DFT (r2SCAN) gives Ti5NiIr4 (space group P4/mmm) an electric field gradient Vzz at Ni of 1.93 ×10²¹ V/m², a Ni quadrupolar asymmetry parameter ηQ of 0.00, an unsigned quadrupole coupling constant (QCC) of Ni of 7.57 MHz and a highest nuclear quadrupole resonance frequency of nickel of 3.78 MHz.
DFT (r2SCAN) predicts that Rh8Ta (space group No. 139) has an electric field gradient Vzz at Ta of -1.24 ×10²¹ V/m², a Ta quadrupolar asymmetry parameter ηQ of 0.00, an unsigned quadrupole coupling constant (QCC) of Ta of 95.0 MHz and a highest nuclear quadrupole resonance frequency of tantalum of 20.4 MHz.